According to DFT-r2SCAN, rhombohedral DyCu3S3 (R-3) has an energy separation ΔE to the next valence band of 0.00 eV.

According to DFT-r2SCAN, the Mössbauer hyperfine parameters of 193Ir in tetragonal BaIr2GeAs (I4mm) has an Ir isomer shift relative to Ir metal of -0.72 mm/s.